{"formula": "ZnTiO3", "sg": "Cmc21", "xc": "HSE", "remark": "doubtful: it includes the strain energy of another functional's geometry", "ΔE (vs. R-3 phase) [meV per atom]": 62.10}